CoFe intermetallic [Pm-3m], uniaxial [111] strain of +3%, laterally clamped by GGA-PBEsol => net magnetic moment μ 2.24 μ_B/atom; vs lab value: unstrained CoFe (CsCl type (B2), Pm-3m): saturation moment per atom 2.35 μB (atomically ordered)